Simulation summary

When the (001) surface of LaAlGe2 in Cmcm (4.7 Å film) is calculated with DFT (LDA) (remark: doubtful), the near-Fermi-level density of states (DOS, window half-width ≈ 0.2 eV) is 0.382 states/eV per atom.
We ran mTASK on a (10-10) film of Pd₄Cu₃Ga₂ (about 7 Å thick (on the ordered crystal's own axes), with Ag for the outermost Cu) and found that its near-Fermi-level density of states (DOS, window half-width ≈ 0.2 eV) is 0.335 states/eV per atom.
We ran DFT-r2SCAN on a (110) film of GaGe₂Bi (about 8 Å thick, with Sb for the outermost Bi) and found that its near-Fermi-level density of states (DOS, window half-width ≈ 0.2 eV) is 0.161 states/eV per atom.
We ran DFT-r2SCAN on the (112̄0) face of Co₄NiCu₂ in R3m (3.7 Å film) and found that its near-Fermi-level density of states (DOS, window half-width ≈ 0.2 eV) is 0.613 states/eV per atom and its max. atomic spin moment ms is 2.133 μB.